First-principles data

- Nb6IrPt [Pm-3]: DFT-PBEsol heat of formation -0.44 eV/atom
- B2 ZrRu [Pm-3m]: WC density of states within about 0.4 eV of the Fermi energy 0.383 states/eV per atom
- NaSe (sodium selenide) [R3m]: DFT-PBEsol lowest optical phonon frequency at Γ (imaginary shown as negative) 78.08 cm-1
- K₂HfCl₂I₄ [C2/m], uniaxial strain ∥ [001]: -1.2%: DFT-PBEsol energy relative to the unstrained structure 0.349 meV atom⁻¹, stress along the uniaxial loading direction (positive for tension) -0.261 GPa